formula  space group  case  functional  result
ZnHgMgTe3  Imm2, No. 44  -  GGA-PBEsol  volume 31.9 Å3/atom
Ni7Si  Fm-3m, No. 225  +2.4% uniaxial strain along [111]  SevenNet-l3i5 (machine-learned potential)  E_strain 5.080 meV atom⁻¹; uniaxial stress σ (positive in tension) 6.269 GPa
ordered MoS0.5Te1.5  P3m1, No. 156  +1% biaxial strain in the (0001) plane  rev-vdW-DF2  computed electronic band gap 0.00 eV
In2Sc2Al3N7  I4/mmm, No. 139  -0.75% biaxial strain in the (001) plane  r²SCAN  computed smallest direct gap 1.162 eV